Calculated properties

Crystal  Symmetry  System  Method  Remark  Formation energy [eV]
tetragonal Ca2Au4AgAl3  P-4m2  neutral oxygen interstitial defect, 30-atom simulation cell, with respect to the elemental phases  HSE06  doubtful: it includes the strain energy of another functional's geometry  -3.24
Si2CGe  Pmc21  neutral Si vacancy (site 2 of 4), 32-atom cell, from the pure elements  LDA  doubtful: it includes the strain energy of another functional's geometry  2.05
tetragonal Ti2Pt9Ge  P4/mmm  neutral antisite titanium on the platinum sublattice (site 2 of 4), 24-atom simulation cell, with respect to the elemental phases  r2SCAN  -  0.00
orthorhombic Ta3Mo  Immm  neutral tantalum vacancy defect (site 2 of 2), supercell of 36 atoms, under tantalum-rich conditions  r2SCAN  -  3.54
rhombohedral ordered MoS0.5SeTe0.5  R3m  neutral antisite molybdenum on the tellurium sublattice, 24-atom simulation cell, with respect to the elemental phases  r²SCAN+rVV10  -  3.82
orthorhombic V12Ga3Sn  Pmmm  neutral vanadium vacancy defect (site 4 of 5), 32-atom simulation cell, with respect to the elemental phases  r²SCAN+SOC  -  1.93
trigonal Ca3Au2AgIn3  P31m  neutral gold vacancy defect, 27-atom simulation cell, with respect to the elemental phases  PBEsol  -  1.60
trigonal HfZrCTe  P-3m1  neutral carbon vacancy defect (next to 6 Zr), 32-atom simulation cell, with respect to the elemental phases  r2SCAN  -  3.22
tetragonal LaAgOSe  P4/nmm  neutral silver vacancy defect, 32-atom simulation cell, with respect to the elemental phases  PBEsol  -  0.58
cubic ZrV4W  F-43m  neutral tungsten vacancy defect, 24-atom simulation cell, with respect to the elemental phases  PBEsol  -  4.79
Y4ScS5  I4/mmm  neutral S vacancy (next to 6 Y), 50-atom cell, from the pure elements  r2SCAN  -  4.45
orthorhombic Cu2GeTe3  Fdd2  neutral tellurium vacancy defect (site 3 of 3), 24-atom simulation cell, with respect to the elemental phases  HSE06  doubtful: it includes the strain energy of another functional's geometry  1.84
hexagonal La3CdAlS7  P63  neutral antisite cadmium on the lanthanum sublattice, 24-atom simulation cell, with respect to the elemental phases  HSE06  doubtful: it includes the strain energy of another functional's geometry  6.97
monoclinic Ga3Al4N7  C2/m  neutral gallium vacancy defect (site 2 of 2), 42-atom simulation cell, with respect to the elemental phases  BEEF-vdW  doubtful: it includes the strain energy of another functional's geometry  4.11
CsO4Br  I41/amd  neutral Br vacancy, 24-atom cell, from the pure elements  HSE06  -  0.30
monoclinic ordered Hf0.5Ti0.5V4Si3  C2  neutral silicon vacancy defect (10-fold site), 32-atom simulation cell, with respect to the elemental phases  r²SCAN+D3(BJ)-ATM  doubtful: it includes the strain energy of another functional's geometry  3.50